Simulation summary

crystal; space group; case; functional; relative volume change [%]
La2RuAlO6; P4/mmm; at 16 GPa; DFT (PBEsol); -6.323
trigonal MnHgSSe; P3m1, trigonal; P = 0.5 GPa; DFT (PBEsol); -0.845
trigonal LiNbO2 (lithium niobite); P3m1, trigonal; P = 2 GPa; PBE+D3(BJ); -1.604
hexagonal CoBC; P-6m2, hexagonal; P = 1.5 GPa; DFT (PBE); -0.766
hexagonal GeSiO4; P63mc, hexagonal; P = 20 GPa; DFT (PBEsol); -10.87
hexagonal GaB5N3P3; P-6m2, hexagonal; P = 1.5 GPa; rev-vdW-DF2; -4.597
rhombohedral LiCuCl2; R-3m, rhombohedral; P = 6 GPa; r2SCAN meta-GGA; -9.576
BaTi2HfO6; R32; at 6 GPa; DFT (PBEsol); -3.559
hexagonal LaAl3C3; P63/mmc, hexagonal; P = 6 GPa; DFT (PBEsol); -3.709
tetragonal CdSn2CuO4; P4mm, tetragonal; P = 1 GPa; rev-vdW-DF2; -3.111
AlB2As3; P-3m1; at 3 GPa; PBE+D3(BJ); -4.330
CsRbPb2I6; P4/mmm; at 4.5 GPa; DFT (PBEsol); -15.87